Calculated properties

Formula, System, Functional, Remark, "Intrinsic coercive field from max. dE/dP along the path, forward switching [MV/cm]", "Intrinsic coercive field for backward switching, from the steepest slope of the energy path [MV/cm]"
wurtzite GaN co-doped with Ca (8.33% of cation sites) and Si (8.33% of cation sites), "(0001) film with εxx = εyy = +2% in the film plane, one Ga40Ca4Si4N48 SQS supercell, all dipoles reversed together via the layered hexagonal structure", r2SCAN+rVV10, this method missed its lab check; real films switch at far lower fields, 36.0, 34.5
"vacancy-compensated Ho-doped Pca2₁ HfO2, Ho on 6.25% of cation sites and vacancies on 1.56% of O sites", "cell relaxed to zero stress, single Hf30Ho2O63 SQS, all units switched together through Pbcm, oxygen penetrating the cation planes", PBEsol, the same calculation in r2SCAN+rVV10 missed its lab check; real films switch at far lower fields, 19.0, 18.4
"vacancy-compensated Gd-doped Pca2₁ Hf0.75Zr0.25O2, Gd on 12.5% of cation sites and vacancies on 3.12% of O sites", "cell relaxed to zero stress, single Hf21Zr7Gd4O62 SQS, all units switched together through Pbcm, oxygen penetrating the cation planes", LDA, the same calculation in r2SCAN+rVV10 missed its lab check; real films switch at far lower fields, 22.5, 29.5
polar orthorhombic (Pca21) ZrO2 with S on 3.12% of the anion sites, "stress-free, Zr32O62S2 cell, uniform polarization reversal with the polar and spacer layers swapping roles", r2SCAN, the same calculation in r2SCAN+rVV10 missed its lab check; real films switch at far lower fields, 11.0, 7.1
wurtzite GaN with 33.3% Lu on the cation sublattice, "(0001) film with εxx = εyy = +3% in the film plane, one Ga32Lu16N48 SQS supercell, all dipoles reversed together via the layered hexagonal structure", r2SCAN, the same calculation in r2SCAN+rVV10 missed its lab check; real films switch at far lower fields, 20.0, 20.0
polar orthorhombic (Pca21) Hf0.5Zr0.5O2 with Gd on 12.5% of the cation sites and F on 6.25% of the anion sites, "stress-free, one quasi-random Hf14Zr14Gd4O60F4 cell, uniform polarization reversal through the tetragonal structure", r2SCAN, the same calculation in r2SCAN+rVV10 missed its lab check; the tetragonal structure is distorted; real films switch at far lower fields, 14.7, 11.8
Pca2₁ Hf0.5Zr0.5O2 with 6.25% Sn on the cation sites, "Hf15Zr15Sn2O64 SQS (one configuration), (111) film strained biaxially by -2%, collective polarization reversal with role reversal of polar and spacer layers", r2SCAN, the same calculation in r2SCAN+rVV10 missed its lab check; real films switch at far lower fields, 9.9, 9.3
wurtzite-type Al0.75Sc0.25N doped with hafnium on 2.08% of the cation sites and carbon on 2.08% of the anion sites, "0 GPa, one Al35Sc12HfCN47 quasirandom supercell, spatially uniform +P to −P switching through P6_3/mmc", r2SCAN+rVV10, this method missed its lab check; real films switch at far lower fields, 15.3, 15.8
wurtzite AlN with Dy on 25% of the cation sites, "stress-free, one quasi-random Al36Dy12N48 cell, uniform polarization reversal through the layered hexagonal structure", LDA, the same calculation in r2SCAN+rVV10 missed its lab check; real films switch at far lower fields, 24.2, 22.3
"vacancy-compensated Mg-doped Pca2₁ Hf0.75Zr0.25O2, Mg on 3.12% of cation sites and vacancies on 1.56% of O sites", "stress-free, one Hf23Zr8MgO63 SQS, homogeneous ferroelectric reversal along the tetragonal-mediated path", r2SCAN, the same calculation in r2SCAN+rVV10 missed its lab check; real films switch at far lower fields, 14.1, 12.3
"Al/Ta co-substituted Pca2₁ HfO2 (Al on 6.25% of cation sites, Ta on 6.25% of cation sites)", "(001) layer under equibiaxial strain of 0%, one Hf28Al2Ta2O64 special quasi-random cell, domain-wall-free switching through Pbcm with oxygen displaced across the cation layers", r2SCAN+rVV10, this method missed its lab check; real films switch at far lower fields, 16.5, 16.6
"wurtzite AlN with 8.33% Y on the cation sublattice, the Y atoms filling neighboring basal planes in turn", "mechanically free, Al44Y4N48 cell, homogeneous polarity inversion along the layered hexagonal pathway", LDA, the same calculation in r2SCAN+rVV10 missed its lab check; real films switch at far lower fields, 25.7, 25.7
"vacancy-compensated La-doped Pca2₁ HfO2, La on 6.25% of cation sites and vacancies on 1.56% of O sites", "(111) film with εxx = εyy = -2% in the film plane, one Hf30La2O63 SQS supercell, all polar units switched together via the tetragonal phase", PBEsol, the same calculation in r2SCAN+rVV10 missed its lab check; real films switch at far lower fields, 8.0, 6.6
wurtzite ZnO with Na on 4.17% of the cation sites and Y on 4.17% of the cation sites, "stress-free, one quasi-random Zn44Na2Y2O48 cell, uniform polarization reversal through the layered hexagonal structure", LDA, the same calculation in r2SCAN+rVV10 missed its lab check; real films switch at far lower fields, 16.2, 15.8
polar orthorhombic (Pca21) ZrO2 with Nd on 6.25% of the cation sites and compensating vacancies on 1.56% of the O sites, "(001) film at 0% biaxial strain, one quasi-random Zr30Nd2O63 cell, uniform polarization reversal with the polar and spacer layers swapping roles", LDA, the same calculation in r2SCAN+rVV10 missed its lab check; real films switch at far lower fields, 7.5, 3.3
wurtzite ZnO co-doped with Na (8.33% of cation sites) and Y (8.33% of cation sites), "0 GPa, one Zn40Na4Y4O48 quasirandom supercell, spatially uniform +P to −P switching through P6_3/mmc", r2SCAN, the same calculation in r2SCAN+rVV10 missed its lab check; real films switch at far lower fields, 12.5, 11.7